DFT results

Crystal & Space group & Functional & Remark & E$_{mix}$ (ref. Sb$_{4}$Se$_{3}$Te$_{3}$ and Bi$_{4}$Se$_{3}$Te$_{3}$, both C2/m) [meV per atom] \\
\hline
BiSb$_{3}$Se$_{3}$Te$_{3}$ & No. 8 & HSEsol & doubtful: it includes the strain energy of another functional's geometry & -0.729 \\
Bi2Sb2Se3Te3 & C2/m & r²SCAN+D3(BJ) & - & -2.966 \\